A substitutional S impurity at the O site in monoclinic HfO<sub>2</sub> (S = 1/2 center of charge +3 and roughly C1 symmetry, on the O site coordinated by 3 Hf at 2.08 Å on average) was studied in HSE06 hybrid DFT (remark: this charge is never the stable one), where its net spin on all the Hf atoms equals 0.04 electrons, its net spin on all the O atoms equals 0.47 electrons and its net spin on all the S atoms equals 0.50 electrons.